Simulation summary

A (11-20) slab of rhombohedral CdPbTe2 in R-3m (9.0 Å thick film) was studied in DFT (PBE), where its avg. NN distance rNN equals 2.885 angstrom, its separation of the film's two opposite outermost atomic planes equals 7.702 angstrom and its minimum interatomic distance equals 2.804 angstrom.
The (110) surface of NbTaC2 in P4/mmm (8.9 Å film) was studied in DFT (PBEsol), where its avg. NN distance rNN equals 2.127 angstrom, its separation of the film's two opposite outermost atomic planes equals 6.756 angstrom and its minimum interatomic distance equals 2.039 angstrom.
Within DFT (PBE), a (110) slab of tetragonal InAgTe2 in I-42d (9.3 Å thick film) is found to have an avg. NN distance rNN of 2.771 angstrom, a separation of the film's two opposite outermost atomic planes of 7.810 angstrom and a minimum interatomic distance of 2.721 angstrom.
A (100) slab of orthorhombic NiPdCoSi6 in Imm2 (7.7 Å thick film) was studied in DFT (r2SCAN), where its avg. NN distance rNN equals 2.328 angstrom, its separation of the film's two opposite outermost atomic planes equals 6.025 angstrom and its minimum interatomic distance equals 2.265 angstrom.
Within DFT (PBEsol), a (11-20) slab of trigonal ZnCdMg2O4 in P3m1 (6.6 Å thick film) is found to have an avg. NN distance rNN of 1.941 angstrom, a separation of the film's two opposite outermost atomic planes of 5.590 angstrom and a minimum interatomic distance of 1.855 angstrom.
The (110) surface of MnFeCo2 in P4mm (6.9 Å film) was studied in DFT (PBEsol) (remark: doubtful), where its avg. NN distance rNN equals 2.384 angstrom, its separation of the film's two opposite outermost atomic planes equals 5.480 angstrom and its minimum interatomic distance equals 2.340 angstrom.
A (11-20) slab of trigonal ZnMgO2 in P3m1 (8.2 Å thick film) was studied in DFT (PBE), where its avg. NN distance rNN equals 1.944 angstrom, its separation of the film's two opposite outermost atomic planes equals 6.646 angstrom and its minimum interatomic distance equals 1.887 angstrom.
Within DFT (PBEsol), a (11-20) slab of rhombohedral Al2NP in R3m (10.3 Å thick film) is found to have an avg. NN distance rNN of 1.992 angstrom, a separation of the film's two opposite outermost atomic planes of 9.842 angstrom and a minimum interatomic distance of 1.826 angstrom.
A slab model of the (10-10) surface of CuSn (around 11 angstroms thick, outermost tin swapped out for aluminum) was studied in DFT (LDA), where its avg. NN distance rNN equals 2.497 angstrom, its geometric thickness (center to center of the outermost atoms) equals 7.999 angstrom and its substituent–host nearest-neighbor distance in the film equals 2.429 angstrom.
The (110) surface of bcc Fe in Im-3m (10.0 Å film) was studied in DFT (PBE), where its avg. NN distance rNN equals 2.448 angstrom, its separation of the film's two opposite outermost atomic planes equals 8.020 angstrom and its minimum interatomic distance equals 2.448 angstrom.
A (0001) slab of rhombohedral Ni2Fe3 in R-3m (12.3 Å thick film) was studied in DFT (PBE), where its avg. NN distance rNN equals 2.388 angstrom, its separation of the film's two opposite outermost atomic planes equals 11.19 angstrom and its minimum interatomic distance equals 2.329 angstrom.
A (001) slab of tetragonal BiIn in P4/nmm (19.5 Å thick film) was studied in DFT (PBEsol), where its avg. NN distance rNN equals 3.072 angstrom, its separation of the film's two opposite outermost atomic planes equals 18.30 angstrom and its minimum interatomic distance equals 3.025 angstrom.
Within DFT (PBE), a (110) slab of B2 AuLu in Pm-3m (20.0 Å thick film) is found to have an avg. NN distance rNN of 3.020 angstrom, a separation of the film's two opposite outermost atomic planes of 17.48 angstrom and a minimum interatomic distance of 2.942 angstrom.
A (11-20) slab of trigonal ZnCdS2 in P3m1 (9.8 Å thick film) was studied in DFT (PBEsol), where its avg. NN distance rNN equals 2.361 angstrom, its separation of the film's two opposite outermost atomic planes equals 8.636 angstrom and its minimum interatomic distance equals 2.228 angstrom.
Within DFT (r2SCAN), a (11-20) slab of rhombohedral In5P2AsSb2 in R3m (8.7 Å thick film) is found to have an avg. NN distance rNN of 2.622 angstrom, a separation of the film's two opposite outermost atomic planes of 7.718 angstrom and a minimum interatomic distance of 2.518 angstrom.
A (10-10) slab of hexagonal GaPtY in P-62m (18.9 Å thick film) was studied in DFT (r2SCAN), where its avg. NN distance rNN equals 2.739 angstrom, its separation of the film's two opposite outermost atomic planes equals 17.52 angstrom and its minimum interatomic distance equals 2.621 angstrom.